Calculated properties

r2SCAN gives monoclinic Fe₅BrO₈ (space group No. 6) (close dopant pair) a closest separation of the Br atom pair of 2.960 Å.

PBEsol gives monoclinic V₄O₉Br (space group No. 8) (close dopant pair) a closest separation of the Br atom pair of 3.968 Å.

r2SCAN predicts that Ti15Te10Br2 (space group P-1) (far pair) has a closest separation of the Br atom pair of 4.259 Å.